{"compound": "Ir(111)-(2×2)-O (θ = 1/4, fcc sites)", "system": "C atom (bonded to 3 H and N; C-N 1.45 Å; one of 4 alike) of intact adsorbed ZrCp(NMe2)3, coverage 0.98 per nm²", "method": "RPBE ΔSCF on r2SCAN+rVV10 geometries", "remark": "not checked against measurements; the hole is probably overscreened in this small cell; a charge-transfer final state, so the main line may lie higher", "core-level C 1s binding-energy shift (relative to C bonded to 3 H and N in gaseous ZrCp(NMe2)3, after adding the adsorbate-free surface's work function) [eV]": 0.33}
{"compound": "α-cristobalite SiO2(101) with 4.9 single silanols per nm²", "system": "C atom (bonded to 2 H, C and Ga; one of 3 alike) of intact adsorbed GaEt3, coverage 0.61 per nm²", "method": "PBEsol ΔSCF on r2SCAN+rVV10 geometries", "remark": "not checked against measurements", "core-level C 1s binding-energy shift (relative to C bonded to 2 H, C and Ga in gaseous GaEt3) [eV]": -0.68}
{"compound": "bare tungsten(110)", "system": "reaction AlMe2(OiPr) → AlMe(OiPr)* + Me* (AlMe2(OiPr) = isopropoxodimethylaluminium), 1.13 nm² cell", "method": "optB88-vdW//r2SCAN+rVV10", "remark": "not checked against measurements", "reaction energy (from the separated reactants to the adsorbed products, with the surface annealed) [eV]": -2.83}
{"compound": "process Si(OH)2(CH3)(NHSiH3) + HF → SiF(OH)2(CH3) + SiH3(NH2) in the aqueous phase", "system": "undissociated molecules at 1 mol/L in pure water, no explicit solvent", "method": "r2SCAN-D4/SMD//B3LYP-D4", "remark": "checked against only a few measurements; the continuum hydrates HF too weakly", "Gibbs energy of reaction at 25 °C [kJ/mol]": -81.3}
{"compound": "Si dangling bond (backed by two Si and one O) with added H near the interface of HfO2/SiO2 on Si(001) (model 2)", "system": "0.6 Å into the Si from interface 4, the lower (001) face of Si against SiO2", "method": "HSE06", "remark": "one site in one model; a lower structure may be missing; this method missed its lab check", "passivation reaction energy (negative if exothermic) exchanging atoms with H2 molecules (Fermi level at mid-gap of Si) [eV]": -1.38}
{"compound": "dissociative electron capture by gaseous Te(OH)2 to form the Te(OH)⁻ anion and neutral OH", "method": "ωB97M-V//ωB97X-D3(BJ)", "remark": "not checked against measurements", "thermochemical threshold energy at 0 K [eV]": 1.04}
{"compound": "amorphous InGaZnO4 of low density (5.53 g/cm³)", "system": "O atom (bonded to 1 In, 1 Ga and 1 Zn; to 1 In, 1 Ga and 2 Zn without the defect; 2.67 Å from the defect) at an O vacancy holding one H (charge +1; as H on metal; the missing O was bonded to 1 In and 2 Zn; nearest metals Zn at 1.5 Å, Zn at 1.6 Å, In at 2.5 Å, Ga at 2.9 Å and Zn at 3.4 Å)", "method": "HSE06 on r2SCAN geometries", "remark": "such values missed their lab check; a learned potential made the glass", "quadrupole coupling C_Q of ¹⁷O [MHz]": 3.60}
{"compound": "gas-phase dissociative electron attachment e⁻ + SiEt3Cl → SiEt3⁻ + Cl", "method": "ωB97M-V//ωB97X-D3(BJ)", "remark": "not checked against measurements", "thermochemical threshold energy at 0 K [eV]": 4.13}
{"compound": "surface reaction Al(N(CH3)2)2Br(ads) → Al(N(CH3)2)2(ads) + Br(ads) on aluminum-terminated γ-TiAl(110)", "method": "r2SCAN+rVV10//rev-vdW-DF2", "remark": "the same calculation in rev-vdW-DF2 missed its lab check; the slab's lower magnetic state isn't used", "activation barrier from the adsorbed reactant [eV]": 0.38, "energy of the transition state relative to the gas-phase reactant [eV]": -2.69}
{"compound": "Sr-doped monoclinic HfO2 (P21/c) with Sr on 9.38% of cation sites and charge-compensating vacancies on 4.69% of O sites", "system": "stress-free, one quasi-random Hf29Sr3O61 cell", "method": "LDA", "remark": "not checked against measurements", "mean optical permittivity": 4.79}
{"compound": "Al2O3 (amorphous, 7.2 surface OH per nm²)", "system": "I atom (bonded to Si; accepting an H bond from O) of intact adsorbed SiH2I2, coverage 0.90 per nm²", "method": "r2SCAN ΔSCF on r2SCAN+rVV10 geometries", "remark": "not checked against measurements; one small patch, and a learned potential made the glass; the surface is metastable, as it has a lower form; partly dissociated, with a bond stretched by over 18%; a bond of the surface opens", "core-level I 3d5/2 binding-energy shift (relative to I bonded to Si in gaseous SiH2I2) [eV]": -1.18, "initial-state part of the I 3d5/2 shift (relative to I bonded to Si in gaseous SiH2I2) [eV]": -0.38, "final-state (screening) part of the I 3d5/2 shift (relative to I bonded to Si in gaseous SiH2I2) [eV]": -0.80}
{"compound": "reaction MoCp2Cl2* + Si* → MoCp2Cl* + SiCl* on Mo(110)", "method": "r2SCAN+rVV10//rev-vdW-DF2", "remark": "the same calculation in rev-vdW-DF2 missed its lab check; the barrier may be too low, as DFT didn't follow the whole path; the barrier may be far too high, as the path may not begin at the reactant's lowest pose", "activation barrier from the separately adsorbed reactants [eV]": 1.37}